First-principles data

- PbS (Pm-3m): r2SCAN near-Fermi-level density of states (DOS, window half-width ≈ 0.2 eV) 0.216 states/eV per atom, average electron speed at the Fermi level 3.896 10⁵ m/s
- MnP-type palladium monosilicide (Pnma): HISS calculated energy band gap 0.00 eV [measured: band gap = 0 eV (B31, a metal, no gap)]
- BaCoC2O6 (R-3m), spins ferromagnetic: optB86b-vdW (remark: doubtful: the cells may be in different spin or electronic states, so their differences needn't come from the stated change) calculated energy band gap 0.00 eV
- orthorhombic Hg3STe2 (Imm2): LDA calculated energy band gap 0.00 eV
- ZrPd6Bi (P4/mmm): PBEsol calculated energy band gap 0.00 eV
- In2Ga3Al3As8 (P3m1), -2.4% biaxial strain in the (10-10) plane: HSE06 cell volume per atom 23.5 A^3/atom
- monoclinic C4O2Se4 (P21/c): LDA (remark: doubtful: it includes the strain energy of another functional's geometry) ΔHf 0.06 eV atom⁻¹
- Co2Pt4AuNi (P4mm): r2SCAN ΔHf -0.10 eV atom⁻¹